Calculated properties

* α-cristobalite SiO₂(101) slab with single (Q3) silanols at a coverage of 4.9 nm⁻², N atom (in C6H20N4Ta; bonded to 2 H and Ta; accepting an H bond from O) of the adsorbed product of the step O-Ta(NMe2)4* + NH3 → O-Ta(NH2)(NMe2)3* + HNMe2 (earlier: Ta(NMe2)5 binds at O-H and loses NMe2 as HNMe2), at a coverage of 0.61/nm²: HSE06 ΔSCF on r2SCAN+rVV10 geometries (remark: not checked against measurements; the product may have lower forms) N 1s binding energy shift relative to N bonded to 3 H in gas-phase NH₃ -1.99 eV
* baddeleyite-type HfO₂, interstitial nitrogen next to a zirconium-for-hafnium substitution, charge -1, on the O site with 3 Hf at 2.04 to 2.14 Å, atom: N with 1 O at 1.51 Å, 2 Hf at 2.11 to 2.20 Å and 1 Zr at 2.22 Å, part of the defect: r2SCAN ΔSCF (remark: such values missed their lab check) N 1s core-level binding energy shift relative to substitutional N on the O site in charge state -1 2.11 eV, initial-state contribution to the N 1s core-level shift relative to substitutional N on the O site in charge state -1 1.89 eV, core-hole screening contribution to the N 1s binding-energy shift with respect to substitutional N_O with charge -1 0.22 eV
* (111) facet of Y₂O₃ in the bixbyite structure, hydroxylated to 3.1 bridging OH per nm², N atom (in C6H18N3Ti; bonded to 2 C and Ti, and to Y of the surface; one of 2 alike) of the adsorbed product of the step O-H* + Ti(NMe2)4 → O-Ti(NMe2)3* + HNMe2, at a coverage of 0.52/nm²: r2SCAN ΔSCF on r2SCAN+rVV10 geometries (remark: not checked against measurements; the product may have lower forms) N 1s core-level shift with respect to N bound to 2 C and Ti in gaseous Ti(NMe2)4 -0.58 eV, initial-state part of the N 1s shift (relative to N bonded to 2 C and Ti in gaseous Ti(NMe2)4) 0.25 eV, final-state (screening) part of the N 1s shift (relative to N bonded to 2 C and Ti in gaseous Ti(NMe2)4) -0.83 eV
* 4H-SiC in P63mc, Al on Si's site next to N on C's site, 4H polytype, charge 0, on the Si site with 4 C at 1.88 to 1.89 Å and the C site with 4 Si at 1.88 to 1.90 Å, atom: N with 3 Si at 1.86 to 1.87 Å and 1 Al at 2.00 Å, part of the defect: HSE06 ΔSCF on r2SCAN geometries (remark: such values missed their lab check) N 1s core-level binding energy shift relative to substitutional N on the C site in charge state +1 -0.85 eV